interstitial O in amorphous Ga-Zn-O with an Ga/Zn atomic ratio of 2/1 (at a site where it rests at charge 0 as a peroxide ion, with O bonded to Ga at 1.96 Å, Zn at 2.02 Å, and O bonded to Zn at 1.98 Å, Ga at 1.98 Å) was studied in r2SCAN (remark: a learned potential made the glass; not checked against measurements, and a related check on crystals missed; a single hole may be bound too weakly; one site in one model; includes a lasting rearrangement of the glass), where its (0/-) defect level below the bottom of the conduction band equals 1.28 eV, its (-/2-) defect level below the bottom of the conduction band equals 1.60 eV, its (0/-) defect level above the top of the valence band equals 0.61 eV and its (-/2-) defect level above the top of the valence band equals 0.29 eV.
Within DD-PBE0, interstitial H in amorphous In-Sn-Zn oxide (In:Sn:Zn = 1:1:1) (150-atom sample no. 5) (remark: a learned potential made the glass; not checked against measurements) is found to have an E$_{CBM}$ − ε(+1/-1) for the lowest-energy site at each q (hydride only at q = -1) of -0.72 eV and an E$_{c}$ − E(+1/-1), lowest-energy site for each charge state of -0.33 eV.
the N_O defect in amorphous InGaZnO$_{4}$ with a low mass density of 4.75 g cm⁻³ (at an O site originally bonded to Ga at 1.84 Å, In at 2.04 Å, In at 2.11 Å) was studied in HSE06 (relaxed in HSE06) (remark: a learned potential made the glass; not checked against measurements, and a related check on crystals missed; the RPA puts such levels lower in energy; one site in one model), where its (+/-) defect level below the bottom of the conduction band equals 0.61 eV.
self-trapped holes (a peroxide at charge +2) in amorphous In-Ga-Zn oxide (In:Ga:Zn = 2:3:1) (on atoms within a few Å of an O site at the top of the valence band, originally bonded to Ga at 1.90 Å, Zn at 1.96 Å, In at 2.09 Å) was studied in HISS (remark: a learned potential made the glass; not checked against measurements, and a related check on crystals missed; one site in one model), where its (2+/0) defect level below the bottom of the conduction band equals 2.07 eV and its (2+/0) defect level above the top of the valence band equals 1.68 eV.
interstitial H in amorphous In-Ti-O with an In/Ti atomic ratio of 5/1 (155-atom sample no. 6) was studied in DD-PBE0 (remark: a learned potential made the glass; not checked against measurements), where its E$_{CBM}$ − ε(+1/-1) for the lowest-energy site at each q (hydride only at q = -1) equals -0.71 eV and its E$_{c}$ − E(+1/-1), lowest-energy site for each charge state equals -0.24 eV.
Cl on N's site beside Cl on N's site in free-standing monolayer h-BN was studied in r2SCAN+rVV10 (remark: the conduction band edge is a weakly bound state; such values missed their lab check), where its (+/0) defect level below the bottom of the conduction band equals 5.69 eV.
interstitial O in amorphous In-Ga-Zn-O with an In:Ga:Zn atomic ratio of 2:1:1 (at a site where it rests at charge 0 as a peroxide ion, with O bonded to Ga at 2.05 Å, In at 2.49 Å, In at 2.60 Å, and O bonded to In at 2.15 Å, In at 2.21 Å) was studied in HSE06 (remark: a learned potential made the glass; not checked against measurements, and a related check on crystals missed; a single hole may be bound too weakly; one site in one model; a lower form of another sort isn't counted), where its (-/2-) defect level below the bottom of the conduction band equals 1.48 eV and its (-/2-) defect level above the top of the valence band equals 0.82 eV.
one Cl atom replacing one O atom in amorphous Ga-Zn oxide (Ga:Zn atomic ratio 5:1) (at an O site originally bonded to Ga at 1.79 Å, Ga at 1.88 Å, Ga at 1.91 Å) was studied in HSE06 (remark: a learned potential made the glass; not checked against measurements; one site in one model; the ion has left its site, so it's more like an interstitial near a neutral vacancy), where its (+/-) defect level below the bottom of the conduction band equals 0.71 eV.